pseudomorphic platinum on niobium (100) was studied in rev-vdW-DF2 (remark: the same calculation in r2SCAN+rVV10 missed its lab check on wetting; the program warned about an electronic state), where its mean adatom binding energy in the first ML, gas-phase atom reference (positive = bound) equals 7.46 eV.
Within PBEsol, pseudomorphic Pt on Pd(100) (remark: the same calculation in r2SCAN+rVV10 missed its lab check on wetting; the program warned about an electronic state) is found to have a mean adatom binding energy in the first ML, gas-phase atom reference (positive = bound) of 6.31 eV.
Within rev-vdW-DF2, pseudomorphic platinum on magnesium (0001) (remark: the same calculation in r2SCAN+rVV10 missed its lab check on wetting; the program warned about an electronic state) is found to have a mean adatom binding energy in the first ML, gas-phase atom reference (positive = bound) of 5.89 eV.
Within PBEsol, pseudomorphic vanadium on palladium (100) (remark: the same calculation in r2SCAN+rVV10 missed its lab check on wetting; the program warned about an electronic state) is found to have a mean adatom binding energy in the first ML, gas-phase atom reference (positive = bound) of 5.60 eV.